r²SCAN+D4 run on In2H2O2SeS (Pm) (remark: doubtful: it includes the strain energy of another functional's geometry) finished: energy of mixing from InHOSe and InHOS in the P21/m structure = 5.187 meV/atom